DFT results

Formula & Symmetry & Theory & Cell volume per atom [Å³ per atom] \\
\hline
LuCaF5 & C2/c & r²SCAN & 12.2 \\
PdPbLi4O6 & C2 & r²SCAN & 10.0 \\
Zr2TiPt9 & P4/mmm & r²SCAN & 15.9 \\
PuYRbBr6 & P-31c & r2SCAN+rVV10 & 38.2 \\